rutile TiO2 (P42/mnm), temperature: 900, bands: hse06, carriers: holes, doping: 19 / AMSET without the carriers' screening of phonons (r2SCAN's bands fitted to HSE06's, with spin-orbit coupling) / Seebeck coefficient with 10¹⁹ holes per cm³ at 900 K by AMSET 483 μV/K / peak power factor with holes at 900 K by AMSET 4.1 μW/(cm K²) / peak power factor with holes at 900 K by AMSET along the best axis 4.4 μW/(cm K²) / ratio of the best axis's peak power factor with holes at 900 K by AMSET to the worst axis's at that doping 1.3 / peak figure of merit with holes at 900 K for an assumed lattice 0.27
trigonal V2TiCl6 (P-31m) / r2SCAN+U+rVV10 / density 3.03 g/cm³ / energy above competing phases 2 meV/atom
Th3As4 (I-43d), temperature: 300 / r2SCAN / lattice thermal conductivity along c at 300 K by the Boltzmann equation in r2SCAN 3.30 W/(m K) [experimental value: thermal conductivity 5.44 W/(m K)]
triclinic TiHf7O16 (P1) / r2SCAN / net magnetic moment 0.00 μB per atom
tetragonal BeGeN2 (P-4m2), carriers: electrons / full matrix elements in PBEsol, on HSE06's bands / electron mobility from full matrix elements 690 cm²/(V s)
NaLiTlSb (P4/nmm) / r2SCAN / formation energy -0.46 eV per atom
In2GaAlP4 (I-42m) / r2SCAN / density 4.08 g/cm³ / energy above competing phases 22 meV/atom / cohesive energy 3.58 eV/atom
Ti2NbN4 (Cmmm) / PBEsol / volume 10.7 Å³ per atom
rhombohedral InAgY2Te4 (R3m) / r2SCAN+rVV10 / shear modulus 15 GPa / Young's modulus 39 GPa
cubic Ga4Ni8HfMg3 (Pm-3m) / r2SCAN / volume 12.8 Å³ per atom
trigonal Mg3WO4H2S2 (P3m1) / r2SCAN+rVV10 / formation energy -2.00 eV per atom
rock-salt tungsten monocarbide, (1 0 0) slab / r2SCAN / work function 4.45 eV [experimental value: WC (P-6m2): work function 4.3 eV]